Calculated properties

Calculations on the N_2O≡Si• dangling bond with added Br, near the Si4O5N2/Si(001) interface (at a depth of 4.1 Å in amorphous Si4O5N2 from interface 1) with HISS (remark: one site in one model; the site was built around H, so may be tight; a lower structure may be missing; not checked against measurements) yield a passivation energy relative to Br2 molecules (negative if exothermic) with the Fermi level at Si midgap of -0.33 eV and an energy of passivation by HBr with elimination of 1/2 H2 (E_F midway between the Si VBM and CBM, negative if exothermic) of 0.24 eV.